First-principles data

| Compound | Case | Functional | Remark | Photon energy of vertical emission on hole capture at charge -1, if radiative [eV] |
|---|---|---|---|---|
| m-HfO2 | Cu interstitial defect (Cu_i), net spin 1 μB at charge 0 and 0 μB at charge -1 | r²SCAN | one charge is never the lowest (negative U); the host also self-traps holes; such energies were too low in their lab check | 2.93 |